Q: What does SevenNet-0 (machine-learned potential) give for Co2FeMn (P4mm, No. 99)?
A: The minimum optical phonon frequency ω_min at the Γ point (imaginary modes negative) is 126.0 cm⁻¹.

Q: What does SCAN give for Nb4C3N (Fmm2, No. 42)?
A: The average DOS within approximately ±0.4 eV of the Fermi level is 0.629 states/eV per atom.

Q: What does DFT-PBE give for a neutral S interstitial in RbLuS2 (R-3m) (28-atom cell, from the pure elements)?
A: The defect formation energy is 1.51 eV.

Task: estimate the DFT-PBE result for GaAlN2(11-20) (P3m1, No. 156) (6.3 Å thin film).
Answer: valence band maximum below the vacuum level 5.85 eV